Calculated properties

formula & case & functional & remark & result \\
\hline
bare TiN(100) & reaction [C6H6N]* + ZrCp(NMe2)3 → NMe2* + [C6H6N]Zr(C5H5)(NMe2)2 (ZrCp(NMe2)3 = (cyclopentadienyl)tris(dimethylamido)zirconium) at a full inhibitor layer of aniline (bound by aniline → C6H6N* + ½ H2; 4.5 per nm²), 1.78 nm² cell, gas at 10 Pa & transition-state theory on optB88-vdW//r2SCAN+rVV10 & not checked against measurements; from a constrained structure, not a true saddle; its electronic state is in doubt; the final products' energy is unknown; with estimated vibrations & log10(r_net / s⁻¹) per site at 150 °C, competing reactions neglected -67.3; log10(r_net / s⁻¹) per site at 250 °C, competing reactions neglected -55.8; log10(r_net / s⁻¹) per site at 350 °C, competing reactions neglected -47.9 \\
SiOCH model surface of methylated a-SiO2 (2.8 Si-CH3/nm², 1.4 OH/nm²) & reaction C2H3O2* + N2H4 → AcOH + NHNH2* at a full inhibitor layer of acetic acid (bound by AcOH + OH* → C2H3O2* + H2O; 0.7 per nm²), A = 1.45 nm² per cell & ωB97M-V//r2SCAN+rVV10 & r2SCAN+rVV10 missed its lab check on layers' densities and losses; a higher saddle may lie on the way; one patch of a glass that a learned potential made; the slab may have a lower form & Ea from the adsorbed state 0.88 eV; transition-state level, with the zero of energy at the separated reactants 0.40 eV \\
Cu (111), bare & (cyclopentadienyl)tris(dimethylamido)hafnium adsorbed on a full inhibitor layer of butanoic acid (bound by nPrCOOH → C4H7O2* + ½ H2; 6.1 per nm²), in-plane cell area 1.48 nm², pressure of the gas 10 Pa & transition-state theory on optB88-vdW//r2SCAN+rVV10 & not checked against measurements; with estimated vibrations & log10(equilibrium coverage) of the molecularly adsorbed species at 250 °C, as a fraction of sites and with reactions neglected -8.9 \\
W (110), bare & reaction SiH3(NiPr2) → SiH2(NiPr2)* + H* (SiH3(NiPr2) = (diisopropylamino)silane) at a full inhibitor layer of aniline (bound by aniline → C6H6N* + ½ H2; 2.7 per nm²), less one molecule per cell,, in-plane cell area 1.48 nm², pressure of the gas 10 Pa & transition-state theory on r2SCAN+rVV10 & not checked against measurements; assumes that the H is carried off; with estimated vibrations & log10(r_net / s⁻¹) per site at 150 °C, competing reactions neglected 4.3; log10(r_net / s⁻¹) per site at 250 °C, competing reactions neglected 4.3; log10(r_net / s⁻¹) per site at 350 °C, competing reactions neglected 4.3 \\
a-WO3 with 4.1 OH/nm² (W native oxide model) & reaction O-H* + Ru(EtCp)(dmpd) → O-Ru(EtCp)* + Hdmpd (Ru(EtCp)(dmpd) = (2,4-dimethylpentadienyl)(ethylcyclopentadienyl)ruthenium), A = 1.46 nm² per cell & rev-vdW-DF2//r2SCAN+rVV10 & r2SCAN+rVV10 missed its lab check on barriers; a lower path may exist; one patch of a glass that a learned potential made; the saddle may be that of another motion & Ea from the adsorbed state 0.23 eV; transition-state level, with the zero of energy at the separated reactants -0.68 eV; largest barrier from a minimum on the path itself 0.38 eV \\
clean amorphous Al2O3 & reaction RuCp2 → Ru(C5H5)* + C5H5* (RuCp2 = bis(cyclopentadienyl)ruthenium), A = 1.11 nm² per cell & rev-vdW-DF2//r2SCAN+rVV10 & r2SCAN+rVV10 missed its lab check on barriers; a lower path may exist; includes a rearrangement of the surface; one patch of a glass that a learned potential made & Ea from the adsorbed state 2.64 eV \\
non-crystalline HfO2 with 6.7 surface OH groups per square nanometer & reaction O-H* + HfCl4 → O-HfCl3* + HCl at a full inhibitor layer of CF3C2H4SH (bound by CF3C2H4SH + OH* → C3H4SF3* + H2O; 3.3 per nm²), in-plane cell area 1.19 nm², pressure of the gas 10 Pa & transition-state theory on optB88-vdW//r2SCAN+rVV10 & not checked against measurements; an unconfirmed saddle; one patch of a glass that a learned potential made; with estimated vibrations & base-10 logarithm of the unimolecular rate constant from the adsorbed state in s⁻¹ at 250 °C 7.3; lg(k_rev/s⁻¹), T = 250 °C 10.4; lg of the reactive collision probability at the surface at 250 °C -0.1 \\
Ru (0001), bare & reaction HfCp(NMe2)3 → Hf(C5H5)(NMe2)2* + NMe2* (HfCp(NMe2)3 = (cyclopentadienyl)tris(dimethylamido)hafnium) at a full inhibitor layer of 1-octanethiol (bound by OctSH → C8H17S* + ½ H2; 5.7 per nm²), A = 1.57 nm² per cell & rev-vdW-DF2//r2SCAN+rVV10 & not checked against measurements; a structure isn't fully relaxed; a surface atom is drawn up, over an unknown barrier; from a constrained structure, not a true saddle; the inhibitors move aside, over an unknown barrier & transition-state level, with the zero of energy at the separated reactants 7.73 eV; Ea from the adsorbed state 8.17 eV; shift of the transition-state energy by the inhibitor, inhibited less uninhibited surface, each at its best site 9.50 eV \\